DFT results

ScInAl2O6 (P-3m1) was studied in HSE06+BSE, where its index of refraction n at a wavelength of 589 nm accounting for electron-hole attraction equals 1.995.

Within HSE06+BSE, BeAl2SiN4 (I-42m) is found to have an index of refraction n at a wavelength of 589 nm accounting for electron-hole attraction of 2.186.

orthorhombic ZnMg3O4 (Cmmm) was studied in HSE06+BSE, where its index of refraction n at a wavelength of 589 nm accounting for electron-hole attraction equals 1.897.

tetragonal Al4GaN5 (I-4) was studied in HSE06+BSE, where its index of refraction n at a wavelength of 589 nm accounting for electron-hole attraction equals 2.176.

Within HSE06+BSE, CsRb2At3 (P-3m1) is found to have an index of refraction n at a wavelength of 589 nm accounting for electron-hole attraction of 2.054.

monoclinic SnGeSi2O8 (C2/m) was studied in HSE06+BSE, where its index of refraction n at a wavelength of 589 nm accounting for electron-hole attraction equals 1.936.

tetragonal SiS2 (I-42d) was studied in HSE06+BSE, where its index of refraction n at a wavelength of 589 nm accounting for electron-hole attraction equals 2.502.

trigonal AlInScN3 (P3m1) (+1% equibiaxial strain in (0001)) was studied in G0W0+BSE, where its index of refraction n at a wavelength of 589 nm accounting for electron-hole attraction equals 2.869.

Within HSE06+BSE, orthorhombic AgMgCsTe2 (Cmme) is found to have an index of refraction n at a wavelength of 589 nm accounting for electron-hole attraction of 2.632.

zinc-blende GaN (F-43m) (-3% biaxial strain in the (110) plane, other dimensions held) was studied in HSE06+BSE, where its index of refraction n at a wavelength of 589 nm accounting for electron-hole attraction equals 2.436. As measured, unstrained GaN (cubic, F-43m) has a refractive index of 2.398 (at 589 nm).

trigonal LuY3O6 (P3m1) was studied in HSE06+BSE, where its index of refraction n at a wavelength of 589 nm accounting for electron-hole attraction equals 2.136.

orthorhombic LiKO (Cmce) (+1.5% [100]/[010] shear strain) was studied in G0W0+BSE, where its index of refraction n at a wavelength of 589 nm accounting for electron-hole attraction equals 1.833.

Within HSE06+BSE, hexagonal Ga3BN4 (P63mc) is found to have an index of refraction n at a wavelength of 589 nm accounting for electron-hole attraction of 2.372.

Within HSE06+BSE, rhombohedral Al3GaN4 (R-3m) is found to have an index of refraction n at a wavelength of 589 nm accounting for electron-hole attraction of 2.385.

monoclinic AlGaSSe2 (Cc) was studied in HSE06+BSE, where its index of refraction n at a wavelength of 589 nm accounting for electron-hole attraction equals 2.725.

Within G0W0+BSE, MgZn2WN4 (I-42m) is found to have an index of refraction n at a wavelength of 589 nm accounting for electron-hole attraction of 2.548.

spinel ZnGa2O4 (Fd-3m) was studied in HSE06+BSE, where its index of refraction n at a wavelength of 589 nm accounting for electron-hole attraction equals 1.969. In experiments on it, the refractive index is 1.948 (spinel, single crystal, at 600 nm, ellipsometry).

Within G0W0+BSE, tetragonal Li2RbCsSe2 (P4mm) (lattice fixed to that of CsRbLi2S2) is found to have an index of refraction n at a wavelength of 589 nm accounting for electron-hole attraction of 2.117.

Within HSE06+BSE, monoclinic GaTlMg2Li2O6 (C2) is found to have an index of refraction n at a wavelength of 589 nm accounting for electron-hole attraction of 2.079.

Within HSE06+BSE, tetragonal CaRb2Cl2I2 (I4/mmm) is found to have an index of refraction n at a wavelength of 589 nm accounting for electron-hole attraction of 1.916.

hexagonal xenon (Xe) (P63/mmc) (under an applied pressure of 3 GPa) was studied in HSE06+BSE, where its index of refraction n at a wavelength of 589 nm accounting for electron-hole attraction equals 1.849. Experimentally, Xe (solid, Fm-3m) at ambient pressure has a refractive index of 1.49 (at 488 nm, 60 K).

Within HSE06+BSE, 2H-SiC (P63mc) (-1.5% biaxial strain in the (11-20) plane) is found to have an index of refraction n at a wavelength of 589 nm accounting for electron-hole attraction of 2.715. Experimentally, unstrained SiC (2H, P63mc) has a refractive index of 2.6686 (at 500 nm).

monoclinic bismuth orthoniobate (BiNbO4) (C2/c) was studied in HSE06+BSE, where its index of refraction n at a wavelength of 589 nm accounting for electron-hole attraction equals 2.712.

Within HSE06+BSE, GaAlN2 (P4/nmm) (+1.5% shear strain between [110] and [001]) is found to have an index of refraction n at a wavelength of 589 nm accounting for electron-hole attraction of 2.482.